First-principles data

At the SevenNet-l3i5 (machine-learned potential) level, the scandium silver rhodium germanide Sc3Ag2RhGe3 in Amm2, no. 38 (remark: doubtful: the cell and its end members may not have kept one structure) shows a ΔE_mix vs. P-62m ScRhGe and P-62m ScAgGe of 12.97 meV/atom.